[r2SCAN] monoclinic TlYI4 in P2_1/c: density = 5.00 g/cm³, energy above competing phases = 36 meV/atom, cohesive energy = 3.19 eV/atom
[r2SCAN] LiBH4 in I-4: density = 0.72 g/cm³, energy above competing phases = 24 meV/atom, cohesive energy = 3.20 eV/atom [experiment: LiBH4 (Pnma): density = 660 kg/m³ (298 K)]
[optB86b-vdW] tetragonal ZrSiBr in P4/nmm: density = 5.30 g/cm³, states at Fermi level = 0.402 per eV per atom
[r²SCAN+rVV10] orthorhombic TlHgSbTe3 in Cmcm: density = 7.90 g/cm³, energy above competing phases = 20 meV/atom, cohesive energy = 2.43 eV/atom